hydroxylated (-111) surface of monoclinic HfO2 with 2.3 terminal and 2.3 bridging OH groups per nm², C atom (in C4FeO4; bonded to O and Fe; one of 4 alike) of the adsorbed product of the step Fe(CO)5 → Fe(CO)4* + CO, adsorbate coverage of 0.76 per nm² / r²SCAN ΔSCF on r²SCAN+rVV10 geometries (remark: not checked against measurements; the product may have lower forms; less sure, as electrons probably drifted into a level that the hole pulls down) / core-level C 1s binding-energy shift (relative to C bonded to O and Fe in gaseous Fe(CO)5, a mean over 5 such atoms): -1.79 eV / final-state (screening) part of the C 1s shift (relative to C bonded to O and Fe in gaseous Fe(CO)5, a mean over 5 such atoms): -1.49 eV
α-cristobalite SiO2(101) slab with single (Q3) silanols at a coverage of 4.9 nm⁻², C atom (bonded to H, 2 C and Ga; one of 3 alike) of intact adsorbed Ga(iPr)3, adsorbate coverage of 0.61 per nm² / r²SCAN ΔSCF on r²SCAN+rVV10 geometries (remark: not checked against measurements) / core-level C 1s binding-energy shift (relative to C bonded to H, 2 C and Ga in gaseous Ga(iPr)3): -0.66 eV / initial-state part of the C 1s shift (relative to C bonded to H, 2 C and Ga in gaseous Ga(iPr)3): -0.13 eV / final-state (screening) part of the C 1s shift (relative to C bonded to H, 2 C and Ga in gaseous Ga(iPr)3): -0.53 eV